Calculated properties

We ran r²SCAN on SnPtO4 (Cmmm) and found that its energy offset between the first and second valence bands is 0.96 eV.